* Fe4O3F5 (Cmcm): r²SCAN+U maximum phonon frequency 744 1/cm, highest zone-center longitudinal optical phonon frequency 729 1/cm, mean vibrational frequency 312 1/cm, Debye temperature from the mean phonon frequency 598 K, largest frequency gap in the phonon band structure 0 1/cm, vibrational energy at 0 K 58.0 meV/atom
* HoVO$_4$ (holmium orthovanadate) (I4$_1$/a), 300 K: r²SCAN third- to second-order force ratio F$_3$/F$_2$ in percent at classical thermal displacements 14, 4ph percentage of the scattering rate of heat-carrying modes 3, percentage of κ$_{lat}$ carried by phonon coherences 5
* PbO (Pmn21), at 300 K: r²SCAN+rVV10 phonon frequency below which 50% of the heat is carried 42 1/cm, phonon frequency below which 90% of the heat is carried 206 1/cm
* ordered Mg$_{0.5}$Cd$_{0.5}$O (Cm), 300 K: r²SCAN 50% thermal conductivity accumulation frequency at 100 nm grain size 81 1/cm, 90% thermal conductivity accumulation frequency at 100 nm grain size 250 1/cm